At the PBEsol with a finer k-mesh on r2SCAN+rVV10 geometries level, a short-circuited VN(001)/KNbO3(001)/VN(001) heterostructure with KNbO3 in the tetragonal P4mm phase (17 cation planes thick, ending in KO, rock-salt VN strained to fit the film, abrupt single-domain model, polarity named as it started) (remark: the same calculation in HSE06 missed its lab check; the film lost most of its polarization as it relaxed; carriers spilled into the film in r2SCAN+rVV10, so barriers and fields reflect a pinned band edge, not the interface; rough, as the potential in the film isn't linear) shows an electron injection barrier at the electrode from which the polarization points away of -0.49 eV, an electron barrier Φ_e at the interface with positive bound polarization charge of -0.54 eV, an E_F − E_V at the interface that the polarisation points away from of 2.00 eV and a hole Schottky barrier height with polarization pointing toward the interface of 2.04 eV.

According to ωB97X-D3(BJ), gaseous Fe(CO)4 (name: tetracarbonyliron) (remark: a ground state's spin is unsure) has a zero-point energy E_ZP of 0.876 eV.